HSEsol run on W6Ru7 (R-3m) finished: calculated band gap = 0.00 eV
DFT-LDA run on SnGe2SiO8 (Cmmm), under uniaxial strain of -1.6% in the [010] direction finished: mean electron mass = 0.26 electron masses